Compound & Symmetry & Functional & Remark & Enthalpy of formation [eV/atom] \\
\hline
Sc$_2$NbAlC & P4/mmm, tetragonal & rev-vdW-DF2 & doubtful: it includes the strain energy of another functional's geometry & -0.5 \\
ordered Mg$_{0.25}$Hg$_{0.75}$Te & P3m1, trigonal & TM & - & -0.3 \\
SnZrSi$_2$O$_7$ & C2, monoclinic & DFT (LDA) & doubtful: it includes the strain energy of another functional's geometry & -3.0 \\
Hg3SbI3 & Pm & LAK & doubtful: it includes the strain energy of another functional's geometry & -0.3 \\
Fe$_2$Ni$_3$Ag & P4/mmm, tetragonal & DFT-r2SCAN & doubtful: it relaxed to a cell whose proportions differ from the given one's by over 8% & 0.0 \\
Cu2P & Fm-3m & DFT-HSE06 & - & -0.1 \\
AgNi$_2$VS$_4$ & P-42m, tetragonal & DFT-HSE06 & - & -0.7 \\
Sc$_3$SeS$_2$ & Immm, orthorhombic & MACE-MPA-0 (machine-learned potential) & - & -1.8 \\
CuHg2GaSe4 & I-42m & N12 & - & -0.3 \\
ScGa2 & P6/mmm & MACE-MPA-0 (machine-learned potential) & - & -0.6 \\
Cd$_6$SeTe$_5$ & R3, rhombohedral & DFT-r2SCAN & - & -0.6 \\
MgVGe & P4/nmm, tetragonal & DFT-r2SCAN & - & -0.3 \\
ZrCuAl$_2$ & P4/mmm, tetragonal & revTPSS & - & -0.4 \\
Ti$_3$Cu & Pm-3n, cubic & r2SCAN+SOC & - & -0.1 \\
AgHg$_2$GaTe$_4$ & I-42m, tetragonal & optB88-vdW & doubtful: it includes the strain energy of another functional's geometry & -0.1 \\
Zr$_2$InN & R3m, rhombohedral & PET-OMAD-S (machine-learned potential) & - & -1.2 \\